Tl2TeO2F4 (I4/m) | LDA | theoretical direct gap Eg,dir 2.617 eV
Ga5N4Sb (R3m) | rev-vdW-DF2 | DOS near EF (about ±0.2 eV) 0.133 states/eV per atom
PbAs2O2F8 (P-1) | rev-vdW-DF2 | formation energy from the elements -1.92 eV atom⁻¹
Ti3Ni3GeSi2 (Imm2), on the lattice of Ti3Pt3GeSi2 | HSE06 | theoretical direct gap Eg,dir 0.959 eV | median ħω of optical transitions 2.619 eV
Cu2CoLa6Ba3 (P-31m), P-31m chemical order, 33% hetero-pairs | r2SCAN | DOS near EF (about ±0.4 eV) 1.487 states/eV per atom | relative energy vs. the P-31m ordering with 67% heteroatomic pairs 11.16 meV/atom
Ca2TeCl2 (P-3m1) | LDA | formation energy from the elements -2.38 eV atom⁻¹
Sn3In2Pd3 (R-3m) | HISS | atomic volume 20.4 Å³ per atom
NiCo2Si2 (R3m) | PBEsol+DMFT | max. long-lived d moment (PM state) 0.133 μB | highest instantaneous on-site magnetic moment of the d electrons 1.355 μB | m*/m_band 1.356